Calculated properties

Task: estimate the GGA-PBEsol result for Sc₃AlN₄ [Imm2] (remark: doubtful: the cell and its end members may not have kept one structure).
Answer: ΔE_mix vs. P63mc AlN and P63mc ScN 100.2 meV per atom

Task: estimate the PET-OMAD-S (machine-learned potential) result for ScAl₃N₄ [Cm] (remark: doubtful: the cell and its end members may not have kept one structure).
Answer: ΔE_mix vs. P63mc AlN and P63mc ScN 116.3 meV per atom